Computed values

tetragonal TaZn2Ga4 [I4/mmm, tetragonal], neutral interstitial Ga (Ga_{i}), 28-atom simulation cell | PBEsol | near-Fermi-level density of states (DOS, window half-width ≈ 0.4 eV): 0.360 states/eV per atom
monoclinic Ir2Co [C2/m, monoclinic], (100) surface plane, 9.3 Å slab | r2SCAN+rVV10 | near-Fermi-level density of states (DOS, window half-width ≈ 0.2 eV): 0.999 states/eV per atom | spin polarization near E_F: -16.21 % | maximum site-projected spin moment: 2.150 Bohr magnetons
rhombohedral RbAgF2 [R-3m, rhombohedral], (10-10) surface plane, 11.8 Å slab | HSEsol+SOC | computed smallest valence-to-conduction band gap at the same k-point: 2.347 eV
Pt2PdSi4 [R-3m], Au substituting for Pt, 1 in 8 | PET-OMat-S (machine-learned potential) | energy of substitution: 1.79 eV
tetragonal SrPdAuAs2 [P4/nmm, tetragonal], (100) surface plane, 4.5 Å slab | HSE06 (remark: doubtful: it includes the strain energy of another functional's geometry) | specific surface energy: 0.67 J/m2
tetragonal SrMgPt2Sn [I-4m2, tetragonal], neutral Pt vacancy (V_{Pt}), 25-atom simulation cell | PBEsol | near-Fermi-level density of states (DOS, window half-width ≈ 0.4 eV): 0.488 states/eV per atom
Cd7Se3Te4 [P1], Sb substituting for Te (site 2 of 4), 1 in 8 | r2SCAN | computed largest eigenvalue gap in the neighborhood of the Fermi level: 0.640 eV | computed E_LUMO − E_HOMO: 0.000 eV
chalcopyrite CGSe, vanadium dopant on a Cu site, sublattice concentration 1/10 | r2SCAN | total spin magnetic moment of the cell: 3.926 Bohr magnetons | maximum site-projected spin moment: 2.785 Bohr magnetons